DFT results

Calculations on interstitial H in amorphous InGaZnO4 of low density (4.75 g/cm³) (168-atom sample no. 2, Fermi level at the conduction band minimum, against ½H2) with HSE06 (relaxed in HSE06) (remark: a learned potential made the glass; not checked against measurements; includes a lasting rearrangement of the glass) yield a minimum E_form over sites (q = -1, hydroxyl next to 2 trapped electrons) of -0.71 eV.